Simulation summary

zinc(II) oxide (P63mc, hexagonal) by r2SCAN => lattice thermal conductivity along the most conductive direction at 300 K (BTE, r2SCAN) 37.16 W/mK, κ_lat/α_linear (r2SCAN, 300 K) 9.65 MW/m
BaAu2SiTe4 (I222, orthorhombic), temperature: 300 by r2SCAN+rVV10 => lattice thermal conductivity along the most conductive direction at 300 K (BTE, r2SCAN) 0.73 W/mK, mean κ_lat at 300 K with no phonon–isotope scattering (r2SCAN phonon BTE) 0.53 W/mK, relative weight of four-phonon processes in the scattering of heat-conducting phonons at 300 K (r2SCAN Boltzmann transport) 26.3 %, thermal-conductivity-weighted median phonon mean free path at 300 K from r2SCAN BTE calculations 4.7 nm, aa component of the lattice thermal conductivity tensor at 300 K (BTE with r2SCAN force constants) 0.73 W/mK, BTE-calculated b-direction phonon thermal conductivity κph at 300 K in r2SCAN 0.30 W/mK